Crystal, Space group, Functional, Formation energy [eV/atom]
B2K3Nb3O12, P31m, r²SCAN+rVV10, -2.79